DFT results

We ran GW (G0W0 from HSE06) on AlCsS2 in C2/c, no. 15 and found that its calculated direct band gap is 5.614 eV. We ran DFT-LDA on Ti2SiAsTe2 in P-4m2, no. 115 and found that its atomic volume is 19.6 Å3/atom. When Ga2AlB2P5 in Cm is calculated with DFT-LDA, the heat of formation is -0.31 eV/atom. We ran r2SCAN meta-GGA on ordered In0.5Al0.5Se in Pnma, no. 62 and found that its calculated direct band gap is 1.661 eV. We ran r2SCAN meta-GGA on PbSn4Si3 in R3m, no. 160 (remark: without LO-TO splitting) and found that its highest phonon wavenumber at q = 0 (without LO–TO splitting) is 442 cm^-1. When Rb3AsO4 in P6_3, no. 173 is calculated with r2SCAN meta-GGA, the static relative permittivity is 4.8. When GaAg2SrGe in Imm2, no. 44 (in the unit cell of SrZn2GaGe) is calculated with HSE06 hybrid DFT, the DOS near E_F (about ±0.2 eV) is 0.310 states/eV per atom. We ran GGA-PBEsol on Al2Ag2S2TeSe in P1, no. 1 and found that its atomic volume is 23.5 Å3/atom. When YIn2ScN4 in Pm is calculated with HSE06 hybrid DFT, the lowest optical-branch frequency at the BZ center (negative for an imaginary mode) is 91.26 cm^-1. We ran PET-OMAD-S (machine-learned potential) on RuB in P-6m2 and found that its lowest optical-branch frequency at the BZ center (negative for an imaginary mode) is 566.2 cm^-1. When 6H-SiC (biaxially strained by +1% in the (10-10) plane, cell otherwise fixed) is calculated with HSE06 hybrid DFT, the calculated direct band gap is 4.129 eV. Experimentally, unstrained SiC (cubic, F-43m) has a smallest direct gap of 6.0 eV (300 K). We ran rev-vdW-DF2 on SrCaPb2TeS3 in Pm and found that its heat of formation is -1.33 eV/atom. We ran HSE06 hybrid DFT on YAgSn2S4 in P2/m and found that its atomic volume is 23.1 Å3/atom. When AgInAu in R-3m, no. 166 is calculated with HSE06 hybrid DFT, the calculated E_g is 0.00 eV. When CaK2IBr3 in Cm, no. 8 is calculated with SevenNet-l3i5+D3(BJ) (machine-learned potential), the heat of formation is -2.05 eV/atom. When RuSrBa2Se6 in I4/m, no. 87 is calculated with SevenNet-l3i5 (machine-learned potential), the lowest optical-branch frequency at the BZ center (negative for an imaginary mode) is 16.24 cm^-1. When Zn2Ga2Sn in P-3m1 is calculated with PET-OMat-S (machine-learned potential), the lowest optical-branch frequency at the BZ center (negative for an imaginary mode) is 65.30 cm^-1. When Ru3Cr in Pm-3m, no. 221 is calculated with SevenNet-l3i5 (machine-learned potential), the heat of formation is 0.08 eV/atom. We ran vdW-DF-cx on Ag2Zn3Sr in P6/mmm, no. 191 and found that its heat of formation is -0.23 eV/atom. We ran HSE06 hybrid DFT on CoMgGe in P4/nmm, no. 129 (-0.75% (001) biaxial strain) (remark: without LO-TO splitting) and found that its highest phonon wavenumber at q = 0 (without LO–TO splitting) is 316 cm^-1. We ran r2SCAN+D4 on KCsSe in R-3m, no. 166 and found that its lowest optical-branch frequency at the BZ center (negative for an imaginary mode) is 38.85 cm^-1, its mean high-frequency relative permittivity is 3.238, its orientationally averaged refractive index in the long-wavelength limit is 1.800 and its optical birefringence (extraordinary minus ordinary) is -0.018. When ScNiCuZn in F-43m is calculated with HISS, the calculated E_g is 0.00 eV. We ran DFT-LDA on Li2KCsSe2 in P4mm, no. 99 and found that its calculated E_g is 2.35 eV. When BaLa2Ru in R3m is calculated with MS-B86bl, the atomic volume is 39.5 Å3/atom.